N3≡Ga• + OH near the polar-face SiO2/GaN interface, 0.6 Å from the SiO2/Ga-face GaN(0001) interface (interface 1), on the GaN side by DFT-HSE06 (remark: one site in one model; the passivant also bonds to other atoms) => net spin moment, q = 0 0.00 μ_B
hydroxylated monoclinic HfO2(-111), with 2.3 terminal OH and 2.3 bridging OH per nm², C atom (bonded to O and 3 C) of intact adsorbed tBuOH, coverage 0.76 per nm² by r²SCAN+rVV10 => internuclear distance of the carbon-oxygen bond 1.46 Å, shortest C-C bond distance 1.51 Å, maximum C–C bond length 1.53 Å, z − z(top heavy atom of the adsorbate-free surface) 1.7 Å
amorphous GaZnO_x (Ga/Zn = 2/1), O atom (neighbours Ga at 1.89 Å (which has 4 O), Ga at 1.89 Å (3 O), Zn at 1.97 Å (4 O); 3.04 Å from the defect) at an O vacancy (charge +1; the missing O was bonded to 2 Ga and 1 Zn; nearest metals Ga at 1.8 Å, Zn at 1.9 Å, Ga at 2.2 Å, Ga at 2.7 Å and Zn at 3.3 Å) by LAK on r²SCAN geometries (remark: not checked against measurements; a learned potential made the glass; this form is never the stable one in HSE06) => A_iso(¹⁷O) -44.5 MHz, principal ¹⁷O hyperfine coupling constant of smallest magnitude -34.3 MHz, intermediate-magnitude principal value of the ¹⁷O hyperfine tensor -34.6 MHz, ¹⁷O hyperfine tensor eigenvalue of greatest magnitude -64.7 MHz
amorphous In-Ga-Zn oxide (In:Ga:Zn = 2:3:1), Ga atom (bonded to 5 O; 3.51 Å from the defect) at an O vacancy (charge +2; the missing O was bonded to 1 In, 1 Ga and 1 Zn; nearest metals Zn at 1.7 Å, Ga at 1.9 Å, In at 2.3 Å, Ga at 3.5 Å and Ga at 3.8 Å) by DFT-r2SCAN (remark: not checked against measurements; a learned potential made the glass; without the cell's charged background, about 0.2 eV higher per unit of positive charge; with the core hole its sign may differ) => Ga 1s binding energy shift in the initial-state approximation, relative to the Ga mean in the pristine film 0.22 eV, Ga 1s binding energy shift in the initial-state approximation, relative to the same atom without the defect 0.36 eV
bare (100) face of MgO, F atom (bonded to Mo; one of 2 alike) of intact adsorbed MoF6, adsorption density 0.71 nm⁻² by PBEsol ΔSCF on r²SCAN+rVV10 geometries (remark: its lab check passed, but had no case like this; a bond of the surface opens; less sure, as electrons probably drifted into a level that the hole pulls down) => F 1s binding energy (referenced to the vacuum level of the adsorbate-free surface, calibrated to one measured line) 689.15 eV
the reaction CH3CH(CH3)OH* → CH3CH(CH3)O* + H* on Mo(110) precovered with 2.3 (EtCp) per nm², 1.75 nm² cell by harmonic transition-state theory on r²SCAN+rVV10//rev-vdW-DF2 (remark: the same calculation in rev-vdW-DF2 missed its lab check on clean surfaces' barriers; any barrier to entering the layer is left out; may be too fast, as any rise to the separated fragments isn't counted) => log₁₀ of the reaction probability per gas-surface collision at 300 °C, without blocking by the layer -0.1
In-Ga-Zn oxide (amorphous, 3:1:2 metal atomic ratio), In atom (neighbours O at 2.11, 2.12, 2.14 and 2.19 Å; H at 1.82 Å; nearest metal Zn at 2.95 Å; 1.82 Å from the defect) at interstitial H (charge -1; as H on metal; nearest metals In at 1.8 Å, Zn at 2.0 Å, Ga at 2.7 Å, In at 2.8 Å and Zn at 2.9 Å) by DFT-r2SCAN (remark: such values missed their lab check, which had only other elements; a learned potential made the glass; usually not the lowest form at this charge; includes a lasting rearrangement of the glass) => ¹¹⁵In NMR quadrupolar coupling parameter C_Q 258 MHz, quadrupole asymmetry parameter η 0.64
C (Fd-3m), Be on C's site next to interstitial C, charge -1, spin 1/2, about C1 symmetry, nucleus: C with 4 C at 1.48 to 1.56 Å, 2.05 Å from the atom with the most spin by PBEsol on HSE06 geometries (remark: this charge is never the stable one) => ¹³C Fermi contact term a 47.3 MHz, b(¹³C) (where A∥ = a + 2b) 3.23 MHz, net spin within the atom's Voronoi cell 0.034 electrons
single Ag atom adsorbed on a two-monolayer pseudomorphic Ag film on Pt(111) by r²SCAN+rVV10 (remark: not checked against measurements; the slab's magnetism may be an artefact; the added element's arrangement is assumed) => lowest-barrier direction's hop activation energy 0.038 eV
β-Si3N4(0001) slab terminated by 6.0 NH2 and 6.0 NH per square nanometer of surface, N atom (in C12H29N3Ta; bonded to 2 C and Ta; one of 2 alike) of the adsorbed product of the step N-H* + Ta(NtBu)(NEt2)3 → N-Ta(NtBu)(NEt2)2* + HNEt2, adsorption density 0.67 nm⁻² by PBEsol ΔSCF on r²SCAN+rVV10 geometries (remark: not checked against measurements; the product may have lower forms) => ΔBE(N 1s) relative to N coordinated to 2 C and one Ta in gaseous Ta(NtBu)(NEt2)3 -0.82 eV
gas-phase dissociation LaCl3(SMe2) → LaCl3 + Me2S by CCSD(T)//ωB97X-D3(BJ) (remark: not checked against measurements) => ΔE_diss(0 K) 1.08 eV
HfSiO4 (I41/amd), Si on Hf's site next to a vacancy of Hf, charge -1, spin 1/2, about C1 symmetry, nucleus: Si with 4 O at 1.61 to 1.70 Å, 1.7 Å from the atom with the most spin by PBEsol on HSE06 geometries (remark: the isotropic part lacks core polarization) => A_iso(²⁹Si) 26.8 MHz, anisotropic part b of the silicon-29 hyperfine interaction (where A∥ = a + 2b) -0.68 MHz
amorphous Ta2O5 with a surface OH density of 4.7 nm⁻², etch step *Ta + *OH + HF(g) + NH3(g) → *Ta-F + H2O(g) + NH3(g) (HF turning OH into H2O, with NH3 as the proton's relay), at a site with one Ta that starts bonded to O at 1.88, O at 1.89, O at 1.90, O at 1.91 and O at 2.05 Å, 1.27 nm² cell by r²SCAN+rVV10 (remark: not checked against measurements; a better way to the gas may need less; one patch of a glass that a learned potential made; the surface is metastable, as it has a lower form) => total desorption energy of the two gaseous products 1.64 eV
amorphous InGaO_x (In/Ga = 3/1), O atom (neighbours Ga at 1.87 Å (which has 4 O), Ga at 1.94 Å (3 O), In at 2.21 Å (6 O); 3.27 Å from the defect) at an O vacancy (charge 0; the missing O was bonded to 2 In and 2 Ga; nearest metals Ga at 1.5 Å, Ga at 1.7 Å, In at 2.5 Å, In at 2.7 Å and In at 3.6 Å) by r²SCAN with a full core hole (remark: such values missed their lab check; a learned potential made the glass) => E_onset(with defect) − E_onset(without defect) for the same atom's O K-edge absorption -0.29 eV, O K-edge XANES centroid shift (same atom, with defect minus without) 0.06 eV
uncovered (111) face of rhodium, Cl atom (in Cl2MoO; bonded to Mo, and to Rh of the surface) of reacted MoOCl4 (split into Cl2MoO (on Rh) and 2 × Cl (on Rh)), adsorption density 1.01 nm⁻² by r²SCAN ΔSCF on r²SCAN+rVV10 geometries (remark: not checked against measurements; other products may be lower) => BE(Cl 2p3/2) + Φ(adsorbate-free surface) − BE(Cl 2p3/2, Cl bonded to Mo in MoOCl4 gas) -1.92 eV, Cl 2p3/2 BE shift, initial-state part (adsorbate-free surface WF added, reference: Cl bonded to Mo in gas-phase MoOCl4) 0.56 eV, electronic relaxation part of the work-function-corrected chlorine 2p3/2 XPS shift vs. Cl attached to Mo in MoOCl4 vapour (Φ of the adsorbate-free surface added) -2.48 eV
vacancy-compensated Zr-doped zinc-blende Zn0.67Mg0.33O (Zr on 4.17% and vacancies on 4.17% of cation sites), stress-free, Zn28Mg16Zr2O48 SQS supercell, one configuration by DFT-r2SCAN (remark: not checked against measurements) => total energy difference with respect to the wurtzite phase 35.8 meV per formula unit
Cu2Al3 (P-3m1), free-standing 0.74 nm diameter [10-10] nanowire, 21 atoms per repeat, as Al13Cu8, 300 K, current along the wire by DFT-r2SCAN (remark: not checked against measurements; partly reconstructed from the ideal cut) => G_ball 2.92 G₀, Sharvin conductance per unit area 0.528 ×10¹⁵ S/m², ballistic conductance per unit area normalised by its bulk value 0.945, σ/σ_bulk (same constant τ) 0.438
F-43m AlP with [Si_Al] = 1.5×10²¹ cm⁻³ (6.25% of Al sites), periodically doped with neutral impurities, r2SCAN cell parameters from before doping, excluding SOC by LAK on r²SCAN geometries (remark: not checked against measurements) => free electrons per dopant 1
trimethylsilylated α-cristobalite SiO2(101) (2.4 OSiMe3/nm², 2.4 OH/nm²), C atom (in a molecule with no bond to the surface; bonded to 3 H and C; one of 6 alike) of intact adsorbed W(NtBu)2(NMe2)2, adsorption density 0.61 nm⁻² by r²SCAN+rVV10 (remark: one of several forms of this termination) => internuclear distance of the carbon-hydrogen bond 1.09 Å, C–C bond length 1.53 Å, z − z(top heavy atom of the adsorbate-free surface) 3.5 Å
single Au adatom on the Pd(100) surface by transition-state theory on RPBE with PBEsol's prefactor (remark: the same calculation in r2SCAN+rVV10 missed its lab check on barriers; the slab's magnetism may be an artefact) => adatom hop rate per path along the easy diffusion direction at 25 °C 5600 s⁻¹, adatom hop rate per path along the easy diffusion direction at 100 °C 300000 s⁻¹, adatom hop rate per path along the easy diffusion direction at 250 °C 2.7e+07 s⁻¹, adatom hop rate per path along the easy diffusion direction at 400 °C 3.4e+08 s⁻¹
Ga dangling bond (backed by three N) with added SH near the interface of Al2O3 on Al0.25Ga0.75N(0001), 0.8 Å from the Al2O3/Ga-face Al0.25Ga0.75N(0001) interface (interface 1), on the Al0.25Ga0.75N side by DFT-r2SCAN (remark: one site in one model; the glass itself may hold the carrier; a lower structure may be missing; the passivant also bonds to other atoms; the passivant doesn't stay bonded at the defect; the defect moves or rebonds away from this site; a nearby site is lower; a lower state of another sort isn't counted; its depth differs with its charge; the same calculation in HSE06 missed its lab check) => thermodynamic charge-state transition energy (+2/+1) from the valence band top of Al0.25Ga0.75N 0.43 eV, thermodynamic charge-state transition energy (+1/0) from the valence band top of Al0.25Ga0.75N 0.48 eV
anatase O2Ti (I41/amd, tetragonal), Mg(Ti), net magnetization 1 μB (q = -1), 0 μB (q = -2) by HSE06 + one-dimensional multiphonon theory (remark: one charge is never the lowest (negative U); other routes probably dominate; such values missed their lab check badly, and real capture can be far faster) => electron capture cross-section σn at 300 K via direct multiphonon emission, defect charge q = -1 before capture 1.8e-21 cm², electron capture cross-section σn at 150 K via direct multiphonon emission, defect charge q = -1 before capture 4.1e-22 cm², electron capture cross-section σn at 450 K via direct multiphonon emission, defect charge q = -1 before capture 5.7e-21 cm², nonradiative electron capture coefficient at 300 K, direct multiphonon emission, for a center initially in charge state -1 2.2e-14 cm³/s, Ea of the electron capture cross section around 300 K, defect initially in charge state -1 0.07 eV
amorphous In-Ga oxide (In:Ga = 2:1), O atom (neighbours Ga at 1.90 Å (which has 5 O), Ga at 2.01 Å (5 O), In at 2.10 Å (6 O), In at 2.33 Å (6 O)), defect-free, quenched sample 8 by HSE06 ΔSCF on r²SCAN geometries (remark: not checked against measurements; a learned potential made the glass) => O 1s core-level binding energy shift relative to the O average in the defect-free film 0.40 eV
shorted VN/KNbO3/VN ferroelectric capacitor (tetragonal P4mm film, all layers (001)-oriented), 17 cation planes thick, ending in KO, rock-salt VN strained to fit the film, started as one domain, polarity named as it started by PBEsol on r²SCAN+rVV10 geometries (remark: not checked against measurements; the film split into two opposed domains, so its polarization and field are only means; carriers spilled into the film in r2SCAN+rVV10, so barriers and fields reflect a pinned band edge, not the interface; rough, as the potential in the film isn't linear) => out-of-plane electric field in the film (negative when opposite to the polarization) -0.1 MV/cm